Calculated properties

An In atom (neighbours O at 2.09, 2.09, 2.11, 2.24, 2.30 and 2.51 Å; nearest metal Zn at 3.23 Å; 2.45 Å from the defect) at interstitial H (charge 0; as H on metal; nearest metals Zn at 1.7 Å, In at 2.5 Å, In at 2.7 Å, Zn at 2.9 Å and In at 3.1 Å) in amorphous InGaZnO_x (In/Ga/Zn molar ratio 4/1/1) was studied in r2SCAN (remark: a learned potential made the glass; the structure isn't a minimum in HSE06; this form is never the stable one in HSE06), where its spin-up minus spin-down s-electron count in the atomic PAW sphere equals -0.004 electrons, its p-electron spin moment of the atom within its PAW sphere equals -0.003 electrons and its on-site d spin population (PAW sphere) equals 0.001 electrons. Within LAK on r²SCAN geometries, an In atom (neighbours O at 2.13, 2.13, 2.14, 2.17 and 2.22 Å; nearest metal In at 3.19 Å; 2.17 Å from the defect) at an O vacancy (charge +1; the missing O was bonded to 3 In; nearest metals In at 1.9 Å, In at 2.1 Å, In at 2.2 Å, Zn at 3.5 Å and Zn at 3.6 Å) in amorphous indium-zinc oxide (2:1 In:Zn) (remark: a learned potential made the glass; the structure isn't a minimum in HSE06; it may ionize in a larger cell; this form is never the stable one in HSE06) is found to have a spin-up minus spin-down s-electron count in the atomic PAW sphere of 0.008 electrons, a p-electron spin moment of the atom within its PAW sphere of 0.006 electrons and an on-site d spin population (PAW sphere) of 0.004 electrons. An In atom (neighbours O at 2.08, 2.10, 2.17, 2.17 and 2.25 Å; nearest metal In at 2.98 Å; 2.09 Å from the defect) at an O vacancy (charge +1; the missing O was bonded to 2 In and 1 Ga; nearest metals In at 1.9 Å, In at 2.1 Å, Ga at 2.3 Å, In at 3.3 Å and In at 3.7 Å) in amorphous InGaZnO_x (In/Ga/Zn molar ratio 3/1/2) was studied in r2SCAN (remark: a learned potential made the glass; it may ionize in a larger cell; this form is never the stable one in HSE06), where its spin-up minus spin-down s-electron count in the atomic PAW sphere equals 0.033 electrons, its p-electron spin moment of the atom within its PAW sphere equals 0.038 electrons and its on-site d spin population (PAW sphere) equals 0.012 electrons. Within LAK on r²SCAN geometries, an O atom (neighbours Ga at 1.80 Å (which has 3 O), Ga at 1.91 Å (5 O), Zn at 1.95 Å (5 O); 2.93 Å from the defect) at an O vacancy holding one H (charge 0; as H on metal; the missing O was bonded to 3 Ga; nearest metals Ga at 1.9 Å, Ga at 1.9 Å, Ga at 2.0 Å, Ga at 3.6 Å and Zn at 3.7 Å) in amorphous gallium-zinc oxide (5:1 Ga:Zn) (remark: a learned potential made the glass; this form is never the stable one in HSE06) is found to have a spin-up minus spin-down s-electron count in the atomic PAW sphere of 0.006 electrons and a p-electron spin moment of the atom within its PAW sphere of 0.053 electrons. Within HSE06 on r²SCAN geometries, an H atom (neighbours Zn at 1.64 Å (which has 3 O), In at 2.17 Å (5 O); nearest O at 2.58 and 2.75 Å) at an O vacancy holding one H (charge 0; as H on metal; the missing O was bonded to 2 In, 1 Ga and 1 Zn; nearest metals Zn at 1.9 Å, Ga at 1.9 Å, In at 2.0 Å, In at 2.4 Å and Zn at 3.2 Å) in amorphous InGaZnO4 (cooled at 3 K/ps) (remark: a learned potential made the glass; it may ionize in a larger cell; this form is never the stable one in HSE06) is found to have a spin-up minus spin-down s-electron count in the atomic PAW sphere of 0.047 electrons. A Ga atom (neighbours O at 1.82, 1.85, 1.86 and 1.89 Å; nearest metal Ga at 3.09 Å; 4.36 Å from the defect) at an O vacancy (charge +1; the missing O was bonded to 3 Ga; nearest metals Ga at 1.8 Å, Ga at 2.2 Å, Ga at 2.2 Å, Ga at 2.7 Å and Ga at 3.4 Å) in amorphous indium-gallium oxide (1:5 In:Ga) was studied in LAK on r²SCAN geometries (remark: a learned potential made the glass; this form is never the stable one in HSE06), where its spin-up minus spin-down s-electron count in the atomic PAW sphere equals 0.005 electrons, its p-electron spin moment of the atom within its PAW sphere equals 0.004 electrons and its on-site d spin population (PAW sphere) equals 0.001 electrons. An O atom (neighbours Ga at 1.88 Å (which has 4 O), Ga at 1.91 Å (3 O), Ga at 1.94 Å (5 O); 2.55 Å from the defect) at an O vacancy (charge +1; the missing O was bonded to 2 Ga and 1 Zn; nearest metals Ga at 1.5 Å, Zn at 2.3 Å, Ga at 2.4 Å, Ga at 3.0 Å and Ga at 3.1 Å) in amorphous gallium-zinc oxide (2:1 Ga:Zn) was studied in r2SCAN (remark: a learned potential made the glass; this form is never the stable one in HSE06), where its spin-up minus spin-down s-electron count in the atomic PAW sphere equals 0.010 electrons and its p-electron spin moment of the atom within its PAW sphere equals 0.061 electrons. Within HSE06 on r²SCAN geometries, a Zn atom (neighbours O at 1.93, 1.96 and 1.97 Å; H at 1.80 Å; nearest metal Zn at 2.88 Å; 1.8 Å from the defect) at an O vacancy holding two H (charge +1; as two H on metals; the missing O was bonded to 1 In and 3 Zn; nearest metals Zn at 1.8 Å, Zn at 1.9 Å, Zn at 2.1 Å, In at 2.6 Å and Ga at 3.2 Å) in amorphous In-Ga-Zn oxide (In:Ga:Zn = 1:1:4) (remark: a learned potential made the glass; this form is never the stable one in HSE06) is found to have a spin-up minus spin-down s-electron count in the atomic PAW sphere of 0.004 electrons, a p-electron spin moment of the atom within its PAW sphere of 0.017 electrons and an on-site d spin population (PAW sphere) of 0.015 electrons. An O atom (neighbours Zn at 1.95 Å (which has 3 O), Zn at 1.97 Å (4 O), Zn at 2.07 Å (4 O), Zn at 2.09 Å (4 O); 2.71 Å from the defect) at interstitial H (charge 0; as H on metal; nearest metals Zn at 1.7 Å, Zn at 1.9 Å, Ga at 2.9 Å, Zn at 3.6 Å and Ga at 3.7 Å) in amorphous gallium-zinc oxide (1:2 Ga:Zn) was studied in HSE06 on r²SCAN geometries (remark: a learned potential made the glass; the structure isn't a minimum in HSE06; this form is never the stable one in HSE06), where its spin-up minus spin-down s-electron count in the atomic PAW sphere equals 0.004 electrons and its p-electron spin moment of the atom within its PAW sphere equals 0.106 electrons. Within HSE06 on r²SCAN geometries, an O atom (neighbours Zn at 1.89 Å (which has 4 O), Zn at 1.90 Å (4 O), In at 2.04 Å (4 O); 3.15 Å from the defect) at an O vacancy (charge +1; the missing O was bonded to 1 In and 3 Zn; nearest metals In at 1.8 Å, Zn at 1.9 Å, Zn at 2.2 Å, Zn at 2.6 Å and Zn at 3.3 Å) in amorphous indium-zinc oxide (1:1 In:Zn) (remark: a learned potential made the glass; it may ionize in a larger cell; this form is never the stable one in HSE06) is found to have a spin-up minus spin-down s-electron count in the atomic PAW sphere of 0.004 electrons and a p-electron spin moment of the atom within its PAW sphere of 0.046 electrons. Within HSE06 on r²SCAN geometries, a Ga atom (neighbours O at 1.80, 1.90, 1.96 and 2.24 Å; nearest metal Ga at 2.68 Å; 1.64 Å from the defect) with the most spin in its sphere at an O vacancy (charge +1; the missing O was bonded to 3 Ga; nearest metals Ga at 1.6 Å, Ga at 1.9 Å, Ga at 2.2 Å, In at 3.2 Å and Ga at 3.7 Å) in amorphous indium-gallium oxide (1:2 In:Ga) (remark: a learned potential made the glass; this form is never the stable one in HSE06) is found to have a spin-up minus spin-down s-electron count in the atomic PAW sphere of 0.081 electrons, a p-electron spin moment of the atom within its PAW sphere of 0.088 electrons and an on-site d spin population (PAW sphere) of 0.014 electrons. A Zn atom (neighbours O at 1.97, 1.97 and 2.27 Å; nearest metal Zn at 2.62 Å; 1.92 Å from the defect) with the most spin in its sphere at an O vacancy holding one H (charge 0; as H on metal; the missing O was bonded to 4 Zn; nearest metals Zn at 1.9 Å, Zn at 1.9 Å, Zn at 1.9 Å, Zn at 2.7 Å and Zn at 2.9 Å) in amorphous Ga-Zn oxide (Ga:Zn = 1:5) was studied in HSE06 on r²SCAN geometries (remark: a learned potential made the glass; it may ionize in a larger cell; this form is never the stable one in HSE06), where its spin-up minus spin-down s-electron count in the atomic PAW sphere equals 0.089 electrons, its p-electron spin moment of the atom within its PAW sphere equals 0.059 electrons and its on-site d spin population (PAW sphere) equals 0.008 electrons.